Computed values

Ru5W (P-62m)
functional: r²SCAN+SOC
density of states within about 0.2 eV of the Fermi energy: 0.743 states/eV per atom

InNi3 (Pm-3m), uniaxially strained by -1% along [110]
functional: DFT (r2SCAN)
density of states within about 0.2 eV of the Fermi energy: 0.689 states/eV per atom
⟨vF⟩: 2.963 10⁵ m/s
degree of spin polarisation around EF: -64.17 %
maximum atom-resolved spin moment: 0.359 μB
energy relative to the unstrained structure: 0.834 meV per atom
axial stress under uniaxial loading (tensile positive): -2.172 GPa

AsBaO6Ru (P312)
functional: LDA (VWN)
remark: not the ground state
density of states within about 0.2 eV of the Fermi energy: 0.487 states/eV per atom
degree of spin polarisation around EF: 41.43 %
maximum atom-resolved spin moment: 1.337 μB

zinc tin antimonide (R3m)
functional: DFT (PBEsol)
density of states within about 0.2 eV of the Fermi energy: 0.129 states/eV per atom